DFT results

r²SCAN run on Ru diffusion along the coincidence interface of Cu(111) with bcc Ta(110), domain matching at 14:10 surface unit cells, 10.2° twist, Ta carrying strains of 3.1% and -2.7% (remark: this method missed its lab check; an idealized interface; may depend on the cell's width) finished: segregation energy from its most stable site in bulk Cu (negative if bound) = -1.23 eV
RPBE run on phosphorus at the Σ13 (320) symmetric tilt boundary about the [001] axis in fcc copper, number of solute atoms per unit GB area = 1.45 nm⁻² (remark: the same calculation in r2SCAN missed its lab check) finished: segregation energy from its most stable site in bulk Cu (negative if bound) (most stable site) = -0.73 eV
PBEsol run on Al diffusion along the coincidence interface of Cu(001) with TiN(001), periodic interface cell with 13:9 surface cells, 33.7° between the lattices, TiN strain 1.5% × 1.5% (remark: the same calculation in r2SCAN missed its lab check; an idealized interface) finished: segregation energy from its most stable site in bulk Cu (negative if bound) = -0.22 eV
r²SCAN run on Ag diffusion along the coincidence-site-lattice interface between Cu(111) and β-Si₃N₄(0001), periodic interface cell with 9:1 surface cells, 0° between the lattices, Si₃N₄ strain -0.3% × -0.3% (remark: this method missed its lab check; an idealized interface) finished: segregation energy from its most stable site in bulk Cu (negative if bound) = -0.29 eV